First-principles data

When LaAuGe (I41md) is calculated with r²SCAN, the net magnetic moment is 0.0 μB/atom.
When SrLu2Al2O7 (I4/mmm) is calculated with r²SCAN, the net magnetic moment is 0.0 μB/atom.
When Y2ZrPt2 (P4/mbm, no. 127) is calculated with r²SCAN, the net magnetic moment is 0.0 μB/atom.
When TiAs2O7 (C2) is calculated with r2SCAN+D4, the net magnetic moment is 0.0 μB/atom.
When CsNa5Te3 (P-3m1, no. 164) is calculated with r2SCAN+rVV10, the net magnetic moment is 0.0 μB/atom.
We ran r2SCAN+rVV10 on Cu2O3 (Fdd2, no. 43) and found that its net magnetic moment is 0.0 μB/atom.
When Pd3Br2Cl4 (C2/m, no. 12) is calculated with r2SCAN+rVV10, the net magnetic moment is 0.0 μB/atom.
We ran r2SCAN+U on Na2CuNiO4 (P2/m, no. 10) (remark: the magnetic order is undecided) and found that its net magnetic moment is 0.1 μB/atom.
When KNaTe (Pnma, no. 62) is calculated with r2SCAN+rVV10, the net magnetic moment is 0.0 μB/atom.
We ran r2SCAN+rVV10 on LiHo(CN2)2 (Pnma, no. 62) (remark: 4f moments left out) and found that its net magnetic moment is 0.0 μB/atom.
When Bi3Ni2TaO9 (P212121, no. 19) is calculated with r2SCAN+U, the net magnetic moment is 0.0 μB/atom.
We ran r2SCAN+rVV10 on BeHPO4·2H2O (P1, no. 1) and found that its net magnetic moment is 0.0 μB/atom.